Computed values

Compound; Space group; Method; Remark; Directionally averaged hole effective mass (harmonic mean) [m_0]
monoclinic TiAsO4F; C2/m; GGA-PBEsol; doubtful; 1.961